Computed values

According to GGA-PBE, 15R-ZnS has a theoretical density of 4.01 g cm⁻³, an E_compound − E_competing phases of -541 meV/atom and an atomisation energy per atom of 2.90 eV atom⁻¹. In the lab, ZnS (phase not stated) shows a cohesive energy of 145 kcal/mol (thermochemical cycle). In the lab, ZnS (wurtzite, P63mc) shows a density of 4.075 g/cm³. At the r2SCAN meta-GGA level, Ba4Co2Ti2O11 (I4/mmm) shows a volume per atom of 13.4 A^3/atom. According to DD-r²SCANH with spin-orbit coupling, SnO (P63cm) has a lowest direct band-to-band transition energy minus band gap in DD-r2SCANH of 0.92 eV. According to the learned potential PET-OMATPES, at its own relaxed structure and not DFT's, trigonal Y7Ni4As6 (P-3m1, No. 164) has a MLFF-relaxed volume of 20.94 A^3/atom, a formation energy (MLIP relaxation, no DFT) of -1.302 eV atom⁻¹ and an energy above hull after MLIP-only relaxation of 85 meV/atom. At the HSE06 hybrid DFT level, hexagonal NaLi2N (P63/mmc, No. 194) shows a calculated bandgap of 1.54 eV. At the r2SCAN meta-GGA level, monoclinic NaMgAlO3 (C2/m, No. 12) shows a theoretical density of 3.63 g cm⁻³, an E_compound − E_competing phases of 52 meV/atom and an atomisation energy per atom of 5.30 eV atom⁻¹. At the GGA-PBE level, FeRhSn (F-43m) shows a heat of formation of -0.07 eV atom⁻¹. According to r2SCAN meta-GGA, triclinic K8Cu2Mo3O16 (P1, No. 1) has a theoretical density of 2.98 g cm⁻³, an E_compound − E_competing phases of 49 meV/atom and an atomisation energy per atom of 4.58 eV atom⁻¹. According to r2SCAN meta-GGA, Sr2Ru2GeN (Immm) has a heat of formation of -0.50 eV atom⁻¹. At the r²SCAN+rVV10 level, tetragonal KLiTe (P4/nmm, No. 129) shows a K0 of 22 GPa. According to r²SCAN+rVV10, monoclinic RbAuSe2 (P2/m, No. 10) has a volume per atom of 29.3 A^3/atom. According to PBEsol+DMFT at 600 K with a fixed double counting, paramagnetic, tetragonal CsTi2OTe2 (P4/mmm, No. 123) (double counting: fixed, kelvin: 600) has a DMFT gap in the paramagnetic phase of 0.0 eV, a mass renormalisation factor within DMFT of 1.7, a Sommerfeld coefficient γ per formula unit from DMFT of 11.2 mJ/(mol K²), a largest long-lived local moment of the paramagnet along a single axis from dynamical mean-field theory of 0.5 μ_B and a highest DMFT-calculated instantaneous local moment along the quantization axis of 1.59 μ_B. At the r²SCAN+rVV10 level, rhombohedral EuCN2 (R-3m, No. 166) shows a theoretical density of 4.90 g cm⁻³, an E_compound − E_competing phases of -186 meV/atom, an atomisation energy per atom of 5.89 eV atom⁻¹ and a N(EF) of 0.04 per eV per atom. According to GGA-PBE, monoclinic Mn4B3 (C2/c, No. 15) has a heat of formation of -0.36 eV atom⁻¹. According to r²SCAN+rVV10, triclinic TaTe4I (P-1, No. 2) has a volume per atom of 32.7 A^3/atom. According to r2SCAN meta-GGA, tetragonal Li3Mn2NiAs3 (P4/nmm, No. 129) has a largest atomic magnetic moment of 3.76 μ_B, a μ0M of 0.00 T, an abs(P(EF)) of 0.0 % and an energy change from FM to the most stable non-FM ordering of -485 meV per magnetic atom. At the r2SCAN meta-GGA level, orthorhombic LuSi (Pnma, No. 62) shows a K0 of 101 GPa. At the r²SCAN+rVV10 level, BiAs3 (R-3m) shows a theoretical density of 6.87 g cm⁻³, an E_compound − E_competing phases of 28 meV/atom, an atomisation energy per atom of 2.93 eV atom⁻¹ and a N(EF) of 0.12 per eV per atom. According to r2SCAN meta-GGA, scheelite-type CsTcO4 has a theoretical density of 3.84 g cm⁻³ and an atomisation energy per atom of 4.91 eV atom⁻¹. According to GGA-PBE, cubic Ca3CSb (Pm-3m, No. 221) has a volume per atom of 24.8 A^3/atom. At the r2SCAN meta-GGA level, cubic ReCl6 (Fm-3m, No. 225) shows a total magnetic moment per atom of 0.14 μ_B/atom. At the r2SCAN meta-GGA level, orthorhombic Sc4Ru7Ge2As4 (Fmm2, No. 42) shows a theoretical density of 8.32 g cm⁻³, an E_compound − E_competing phases of 14 meV/atom, an atomisation energy per atom of 5.49 eV atom⁻¹ and a N(EF) of 0.19 per eV per atom. According to r2SCAN meta-GGA, hexagonal CaNiO3 (P63/mmc, No. 194) has a heat of formation of -1.85 eV atom⁻¹. According to r2SCAN meta-GGA, rhombohedral LaAuO2 (R-3m, No. 166) has a theoretical density of 7.87 g cm⁻³, an E_compound − E_competing phases of 62 meV/atom and an atomisation energy per atom of 5.63 eV atom⁻¹.